DFT results

HSE06 ΔSCF on r2SCAN+rVV10 geometries gives a surface Hf atom (bonded to 3 O, 3 F and H, and to C and Zn of the adsorbate; 2.6 Å below the adsorbate-free surface's top heavy atom) beside intact adsorbed ZnEt2 on am-HfO2 with a surface F concentration of 6.7 at./nm² (adsorbed at an areal density of 0.84/nm²) (remark: its lab check passed, but had no case like this; one small patch, and a learned potential made the glass; the surface is metastable, as it has a lower form; a bond of the surface opens; less sure for a transition metal in a compound) a XPS chemical shift of Hf 4f7/2 from the substrate component of 0.60 eV.